First-principles data

Formula & Space group & Case & Functional & E$_{vac}$ − E$_{CBM}$ [eV] \\
\hline
orthorhombic InAl$_{2}$PAs$_{2}$ & Imm2, No. 44 & (100) facet, d$_{slab}$ = 8.2 Å & AM05 & 4.0 \\
Zn2PBr & R3m & sheet, 2 layers & rVV10 & 4.3 \\